Crystal	Space group	System	Theory	Result
orthorhombic Pd3Nb2Se8	Pbam	-	optB88-vdW	volume 23.4 Å³/atom
tetragonal Cu2InGaSe4	I-4	+1.5% shear strain between [001] and [100]	DFT (PBEsol)	mean distance to the nearest neighbour 2.424 Å; shortest distance from Ga to its first shell of neighbours 2.450 Å; longest distance from Ga to its first shell of neighbours 2.458 Å